Calculated properties

[r²SCAN+D3(BJ)] triclinic BiSe4Te (P-1, #2), atomically thin sheet, 2 layers thick (remark: doubtful: the cells may differ in a second way, such as a distortion that only some of them made, so their differences needn't come from the stated change): energy of cleavage = 0.38 J/m²
[HSE06+D3] trigonal GaInSeTe (P3m1, #156), atomically thin sheet, layer count 1: energy of cleavage = 0.18 J/m²
[r²SCAN+D3(BJ)-ATM] AlPSiS (P3m1), sheet, 1 layer: energy of cleavage = 0.23 J/m²
[rVV10] monoclinic S4SnTa (P2_1/m, #11), atomically thin sheet, layer count 1: energy of cleavage = 0.40 J/m²